B substituting for Si in plane 1 (site 1, 4 Si neighbors) at the a-Ti0.50Si0.50/Si interface, wide sample 4 by HSE06 + SOC => impurity segregation energy from the bulk -1.04 eV, change in electron barrier height (ΔΦB,n) 0.046 eV